Formula  System  Functional  Remark  Result
Ta adatom on a free-standing 1H-WS2 monolayer containing a single top-layer S vacancy  adatom arriving from the upper side, at its relaxed position  r2SCAN+rVV10  this method missed its lab check  out-of-plane position relative to the sheet center plane 1.96 Å
gaseous SiMeI⁺  doublet, cation of: iodo(methyl)silicon  ωB97X-D3(BJ)  -  Si-C internuclear distance 1.847 Å; Si-I internuclear distance 2.317 Å; C–Si–I interatomic angle 121 deg
monoclinic Ga2O3  complex of substitutional N on the O site and a vacancy on the O sublattice, charge +1, on the Ga site with 4 O at 1.84 to 1.87 Å, the O site with 4 Ga at 1.87 to 2.08 Å and the O site with 4 Ga at 1.87 to 2.08 Å  DFT-r2SCAN  such values missed their lab check, which had only other elements  initial-state ΔBE(Ga 2p) vs. defect-free crystal (single atom at r = 4.9 Å from defect center) 0.71 eV
bixbyite-phase In2O3(111) after hydroxylation, with 3.4 OH/nm² in bridging positions  surface O atom (bonded to 3 In, and to Hf of the adsorbate; 0.3 Å below the adsorbate-free surface's top heavy atom) beside the adsorbed product of the step O-H* + Hf(NMe2)4 → O-Hf(NMe2)3* + HNMe2, surface coverage 0.56 nm⁻²  HSE06 ΔSCF on r2SCAN+rVV10 geometries  its lab check passed, but had no case like this; the product may have lower forms  O 1s XPS binding energy referred to the vacuum level of the surface before adsorption and calibrated to a single measured peak 534.11 eV; ΔBE(O 1s) vs. the substrate peak 0.28 eV
gas-phase ion-pair dissociation e⁻ + MoF4Cl → MoF4⁺ + Cl⁻ + e⁻  -  r2SCAN-D4//ωB97X-D3(BJ)  not checked against measurements  thermochemical reaction threshold ΔE(0 K) 8.63 eV
amorphous SiO2 with one OH group to six Si (modelled as Si36O75H6)  reaction Si-OH + HCl → Si-Cl + H2O of one molecule with one Si-OH bond, at one 1.62 Å bond picked as typical, with the attacked Si bonded to 4 O, and the leaving O to 1 H and 1 Si at an angle of 122° to the bond  r2SCAN+rVV10  barely checked against measurements; the glass is a bond-switching model; probably about 0.2 eV too low, to judge by coupled cluster on molecules; leaves out any barrier to the bond's final parting  barrier height ΔE‡ relative to the infinitely separated molecule and glass 0.95 eV; reaction barrier measured from the molecule's most stable state beside the bond 1.35 eV
silanol-terminated α-quartz SiO2(0001) slab (geminal SiOH: 9.7 nm⁻²)  Ga atom (bonded to 3 C, and to O of the surface) of intact adsorbed GaMe3, surface coverage 0.70 nm⁻²  PBEsol ΔSCF on r2SCAN+rVV10 geometries  not checked against measurements  Ga 2p3/2 core-level shift (CLS) from gallium coordinated to 3 C in an isolated GaMe3 molecule -1.21 eV
hydroxylated monoclinic ZrO2(001), with 7.5 bridging OH per nm²  reaction O-H* + O-HfCl3* → (O)2HfCl2* + HCl (later ligand exchange; following O-H* + HfCl4 → O-HfCl3* + HCl; the grafted Hf is bonded to two O and one OH of the surface), 1.07 nm² cell  r2SCAN+rVV10  the saddle may be that of another motion  zero-point energy correction to the activation energy -0.10 eV